Computed values

C10H9F3N2O (space group P2_1)
functional: r2SCAN+rVV10
volume: 9.3 Å³ per atom

Sr8AuP5 (space group I-4)
functional: r2SCAN+rVV10
effective mass of electrons in the (001) plane: 5.1 m₀
effective electron mass in the c direction: 1.3 m₀